First-principles data

silver, biaxial ε_∥ = +0.75%, (001) plane; WC; mean Fermi velocity 14.12 10⁵ m/s; Drude plasma energy (mean over directions) 9.193 eV; Drude plasma energy (in the basal plane) 9.193 eV; Drude plasma energy (along c) 9.193 eV; resistivity times mean free path, ρλ (mean over directions) 8.350 10⁻¹⁶ Ω m²; resistivity times mean free path, ρλ (in the basal plane) 8.339 10⁻¹⁶ Ω m²; vs experiment: unstrained Ag (Fm-3m): plasma energy = 9 eV, plasma energy = 9.2 eV (Drude fit with constant interband permittivity), plasma energy = 9.1 eV (Drude, interband term separate)